Simulation summary

Within r2SCAN meta-GGA, TaBaO3 in P63/mmc, no. 194 is found to have a formation energy of -3.06 eV per atom.

Within r2SCAN+DMFT at 600 K with a fixed double counting, paramagnetic, B2 AlNi is found to have a band gap of the paramagnetic state from DMFT of 0.0 eV. Experiment gives it a band gap of 0 eV (CsCl structure, metallic, no gap).

Within r2SCAN+DMFT at 600 K with a fixed double counting, paramagnetic, B2 ZnTi in Pm-3m, no. 221 (double counting: fixed, bands: r2scan, kelvin: 600) is found to have a band gap of the paramagnetic state from DMFT of 0.0 eV, a DMFT mass enhancement of 1.21, a coefficient of the T-linear electronic heat capacity per formula unit in DMFT of 1.4 mJ/(mol K²), a local magnetic moment at long times in dynamical mean-field theory of 0.13 μ_B and an instantaneous on-site magnetic moment m_inst (DMFT) of 1.693 μ_B.

Within r2SCAN meta-GGA, CoAc3O6 in Cmc21, no. 36 (remark: the magnetic order is undecided) is found to have a magnetic moment of 0.40 μ_B/atom.

Within r2SCAN meta-GGA, Co10Ba3O17 in R-3m, no. 166 is found to have a formation energy of -1.66 eV per atom.

LiCaAs in Pnma was studied in r2SCAN meta-GGA, where its calculated band gap equals 1.57 eV.

Mg2PN3 in Cmc21 was studied in r2SCAN+rVV10, where its modulus of rigidity equals 94 GPa and its Young modulus equals 237 GPa.

Within r2SCAN+U, Cr-jarosite KCr3S2O14H6 is found to have a density of 3.12 g/cm³ and an energy above the lowest-energy combination of other phases of -24 meV/atom.

Within r2SCAN meta-GGA, IrCrO4 in Cmmm, no. 65 (remark: the magnetic order is undecided) is found to have a largest atomic magnetic moment of 2.02 μ_B, a spontaneous magnetization of 0.27 T, a magnitude of the spin polarization at the Fermi level of 12 % and an energy of the lowest non-ferromagnetic order relative to the ferromagnetic state of 3 meV per magnetic atom.

CuBa2O2Cl in R-3m, no. 166 was studied in r2SCAN+rVV10, where its density equals 4.56 g/cm³, its energy above the lowest-energy combination of other phases equals -11 meV/atom and its E_coh per atom equals 4.98 eV per atom.

Al2SrSb2O7 in R-3, no. 148 was studied in r2SCAN meta-GGA, where its magnetic moment equals 0.00 μ_B/atom.

BeGeAsP in Cc, no. 9 was studied in r2SCAN meta-GGA, where its bulk modulus equals 84 GPa.

ZnMg2O3 in Immm, no. 71 was studied in r2SCAN meta-GGA, where its cell volume per atom equals 9.4 Å³/atom.

ZnCdHg2S4 in I-42m, no. 121 was studied in r2SCAN+rVV10, where its density equals 6.19 g/cm³, its energy above the lowest-energy combination of other phases equals 29 meV/atom and its E_coh per atom equals 2.63 eV per atom.

Ga9Ca3Li2 in Immm, no. 71 was studied in r2SCAN meta-GGA, where its cell volume per atom equals 19.0 Å³/atom.

Ru2TaTi in Fm-3m, no. 225 was studied in r2SCAN meta-GGA, where its formation energy equals -0.61 eV per atom.